{"formula": "Mo4IrRhNi2", "sg": "No. 123", "xc": "LDA", "average DOS within approximately ±0.2 eV of the Fermi level [states/eV per atom]": 0.902}
{"formula": "Sc3TiPd4", "sg": "No. 139", "case": "-1% biaxial strain in the (001) plane", "xc": "GGA-PBEsol", "average DOS within approximately ±0.2 eV of the Fermi level [states/eV per atom]": 0.939, "E(ε) − E(0) [meV/atom]": 1.430, "mean biaxial stress (tension positive) [GPa]": -1.137}
{"formula": "CaIn3", "sg": "No. 221", "xc": "LDA", "remark": "doubtful", "average DOS within approximately ±0.2 eV of the Fermi level [states/eV per atom]": 0.441, "average Fermi velocity [10⁵ m/s]": 8.423}
{"formula": "Au2Al3", "sg": "P-3m1", "xc": "optB86b-vdW", "average DOS within approximately ±0.2 eV of the Fermi level [states/eV per atom]": 0.284}